DFT results

stack of α-In2Se3-type Ga2Se3 (fourfold side up), α-In2Se3-type Ga2Se3 (fourfold side down) and α-In2Se3-type Ga2Se3 (fourfold side down) (bottom to top) in AcBbA BaAcB AbBcA stacking, site order: bottom to top, uppercase = anion by r²SCAN+rVV10 (remark: not checked against measurements) => lattice constant (fixed at the lone layer's) 3.776 Å, magnitude of the electrostatic potential step across a lone α-In2Se3-type Ga2Se3 layer on this lattice 1.285 V